Simulation summary

Ti2FeRuAl4 [P-4m2]
functional: RPA@r2SCAN
energy of mixing ΔE_mix (reference states: TiRuAl2 and TiFeAl2, both in space group F-43m): 1.914 meV atom⁻¹